First-principles data

crystal  symmetry  case  functional  remark  result
fully CH3-functionalized Si(111), one CH3 per top-layer atom  -  F atom (bonded to Si of the surface) of reacted XeF2 (split into Xe (with no bond to the surface), CH3F (with CH3 from the slab, with no bond to the surface) and F (on Si)), 0.87 nm⁻² coverage  PBEsol ΔSCF on r2SCAN+rVV10 geometries  not checked against measurements; other products may be lower  F 1s core-level shift (CLS) from the line of F bound to Xe in gas-phase XeF2 -2.05 eV
hydroxylated (001) face of anatase-phase TiO2 bearing 4.7 terminal OH groups per square nanometer  -  F atom (bonded to Cl) of intact adsorbed ClF3, 0.78 nm⁻² coverage  HSE06 ΔSCF on r2SCAN+rVV10 geometries  not checked against measurements; the real surface's full reconstruction is left out; partly dissociated, with a bond stretched by over 18%; less sure, as electrons probably drifted into a level that the hole pulls down  core-level F 1s binding-energy shift relative to F bonded to Cl in gaseous ClF3, a mean over 3 such atoms -3.64 eV
clean TiN(100) slab  -  F atom (bonded to Ti of the surface) of the adsorbed product of the step WF6 → WF5* + F*, 0.86 nm⁻² coverage  r2SCAN ΔSCF on r2SCAN+rVV10 geometries  not checked against measurements; the program warned about the relaxation's electronic state; the product may have lower forms  BE(F 1s) + Φ(adsorbate-free surface) − BE(F 1s, F bonded to W in WF6 gas) -6.77 eV; F 1s BE shift, initial-state part (adsorbate-free surface WF added, reference: F bonded to W in gas-phase WF6) -4.12 eV; F 1s BE shift due to final-state effects, referenced to F bound to W in WF6 vapor (WF of the adsorbate-free surface added to the BE) -2.65 eV
Si0.5Ge0.5(100)(2×1) surface with one chlorine atom bonded to each end of every dimer  -  F atom (bonded to Si and Ge of the surface) of reacted XeF2 (split into Xe (with no bond to the surface), F (on Ge and Si) and F (on Si)), 0.82 nm⁻² coverage  r2SCAN ΔSCF on r2SCAN+rVV10 geometries  not checked against measurements; one random arrangement of the alloy; other products may be lower  F 1s core-level shift (CLS) from the line of F bound to Xe in gas-phase XeF2 0.57 eV; F 1s CLS in the initial-state approximation, relative to F bonded to Xe in isolated XeF2 molecules 2.53 eV; F 1s core-level shift minus its initial-state part, relative to F bonded to Xe in gas-phase XeF2 -1.96 eV
α-SnO  -  Sn-site K neighboring O-site F, charge 0, atom: F with 3 Sn at 2.31 to 2.37 Å, 1 K at 2.53 Å and 4 O at 2.61 to 2.83 Å, part of the defect  r2SCAN ΔSCF  such values missed their lab check, which had only other elements  F 1s core-level binding energy shift relative to substitutional F on the O site in charge state +1 -0.44 eV; initial-state term of ΔEB(F 1s) (reference: F on the O site, defect charge +1) -0.59 eV; final-state screening term in ΔEB(F 1s) relative to F_O(q = +1) 0.15 eV
HfZrO4  Pc, monoclinic  O-site F neighboring Hf-site Al, polar orthorhombic phase, Hf and Zr in alternate (001) planes, charge -2, on the O site with 2 Hf at 2.04 to 2.13 Å and 1 Zr at 2.17 Å, atom: F with 1 Al at 1.92 Å, 1 Hf at 2.37 Å and 1 Zr at 2.63 Å, part of the defect  PBEsol ΔSCF on r2SCAN geometries  such values missed their lab check, which had only other elements  F 1s core-level binding energy shift relative to substitutional F on the O site in charge state +1 -1.13 eV
clean Cu2O(111) slab  -  F atom (bonded to C; one of 6 alike) of intact adsorbed hexafluoroacetylacetone (enol), 0.81 nm⁻² coverage  PBEsol ΔSCF on r2SCAN+rVV10 geometries  not checked against measurements; another termination may be more stable; the surface is metastable, as it has a lower form; includes a rearrangement of the slab; at best metastable, as a reacted form is lower; less sure, as electrons probably drifted into a level that the hole pulls down  ΔEB(F 1s) vs. F bonded to C in gas-phase Hhfac, mean of 6 alike atoms -2.03 eV
bare C54-TiSi2(001)  -  F atom (bonded to Ti of the surface; one of 3 alike) of reacted ClF3 (split into Cl (on Ti) and 3 × F (on Ti)), coverage 0.64 per nm²  r2SCAN ΔSCF on r2SCAN+rVV10 geometries  not checked against measurements; the thin slab distorts; the surface is metastable, as it has a lower form; other products may be lower  ΔEB(F 1s) + Φ(adsorbate-free surface), relative to the average over 3 F bonded to Cl in gaseous ClF3 -5.71 eV; initial-state part of the F 1s shift (relative to F bonded to Cl in gaseous ClF3, a mean over 3 such atoms, after adding the adsorbate-free surface's work function) -2.87 eV; final-state (screening) part of the F 1s shift (relative to F bonded to Cl in gaseous ClF3, a mean over 3 such atoms, after adding the adsorbate-free surface's work function) -2.84 eV
clean m-HfO2(-111)  -  F atom (in F5W; bonded to W; 2.8 Å above the adsorbate-free surface's top heavy atom) of the adsorbed product of the step WF6 → WF5* + F*, 0.76 nm⁻² coverage  PBEsol ΔSCF on r2SCAN+rVV10 geometries  not checked against measurements; the product may have lower forms  F 1s core-level shift (CLS) from the line of F bound to W in gas-phase WF6 -3.25 eV
α-cristobalite SiO2 (101) with silanol number αOH = 4.9 nm⁻² (single silanols)  -  F atom (in F4W; bonded to W; accepting an H bond from O; one of 2 alike) of the adsorbed product of the step O-H* + O-WF5* → (O)2WF4* + HF (earlier: WF6 binds at O-H and loses F as HF), 0.61 nm⁻² coverage  HSE06 ΔSCF on r2SCAN+rVV10 geometries  not checked against measurements; the product may have lower forms; less sure, as electrons probably drifted into a level that the hole pulls down  F 1s core-level shift (CLS) from the line of F bound to W in gas-phase WF6 -1.51 eV
pristine Co(0001)  -  F atom (bonded to W, and to Co of the surface; F-W 1.99 Å, F-surface Co 2.09 Å; one of 2 alike) of intact adsorbed WF6, 1.19 nm⁻² coverage  r2SCAN ΔSCF on r2SCAN+rVV10 geometries  not checked against measurements; partly dissociated, with a bond stretched by over 18%  BE(F 1s) + Φ(adsorbate-free surface) − BE(F 1s, F bonded to W in WF6 gas) -4.41 eV; F 1s BE shift, initial-state part (adsorbate-free surface WF added, reference: F bonded to W in gas-phase WF6) -1.55 eV; F 1s BE shift due to final-state effects, referenced to F bound to W in WF6 vapor (WF of the adsorbate-free surface added to the BE) -2.86 eV
bare NiSi(010), in the setting Pnma, whose b is the shortest axis  -  F atom (bonded to Si of the surface) of reacted hexafluorobutadiene (split into C4F5 (on Ni and Si) and F (on Si)), coverage 0.89 per nm²  PBEsol ΔSCF on r2SCAN+rVV10 geometries  not checked against measurements; the thin slab distorts; the surface is metastable, as it has a lower form; other products may be lower  ΔEB(F 1s) + Φ(adsorbate-free surface), relative to gaseous C4F6 F bonded to C at 1.35 Å -3.98 eV
diamond-cubic Ge  Fd-3m, cubic  F interstitial neighboring S at a substitutional site, at the measured lattice, charge -1, atom: F with 2 Ge at 1.85 to 2.39 Å, part of the defect  PBEsol ΔSCF on r2SCAN geometries  such values missed their lab check, which had only other elements; one k-point can split like atoms by about 0.3 eV  F 1s BE shift referenced to the F_i defect with charge -1 1.38 eV
clean α-Al2O3(0001)  -  F atom (bonded to Al of the surface) of intact adsorbed SF4, 0.73 nm⁻² coverage  HSE06 ΔSCF on r2SCAN+rVV10 geometries  not checked against measurements; partly dissociated, with a bond stretched by over 18%; at best metastable, as a reacted form is lower; less sure, as electrons probably drifted into a level that the hole pulls down  ΔBE(F 1s) vs. F bonded to S at 1.66 Å in SF4(g) -1.95 eV
bare wurtzite ZnO(10-10)  -  F atom (in F5W; bonded to W, and to Zn of the surface) of the adsorbed product of the step WF6 → WF5* + F*, coverage 0.75 per nm²  HSE06 ΔSCF on r2SCAN+rVV10 geometries  not checked against measurements; the product may have lower forms; less sure, as electrons probably drifted into a level that the hole pulls down  F 1s core-level shift (CLS) from the line of F bound to W in gas-phase WF6 -2.17 eV
bare θ-TaN(0001), ending in Ta  -  F atom (in C5HF6O2; bonded to C; one of 6 alike) of reacted hexafluoroacetylacetone (enol) (split into C5HF6O2 (on Ta) and H (on Ta)), 1.12 nm⁻² coverage  r2SCAN ΔSCF on r2SCAN+rVV10 geometries  not checked against measurements; the surface is metastable, as it has a lower form; other products may be lower  core-level F 1s binding-energy shift (relative to F bonded to C in gaseous Hhfac, a mean over 6 such atoms, after adding the adsorbate-free surface's work function) -2.23 eV; initial-state part of the F 1s shift (relative to F bonded to C in gaseous Hhfac, a mean over 6 such atoms, after adding the adsorbate-free surface's work function) -0.15 eV; final-state (screening) part of the F 1s shift (relative to F bonded to C in gaseous Hhfac, a mean over 6 such atoms, after adding the adsorbate-free surface's work function) -2.08 eV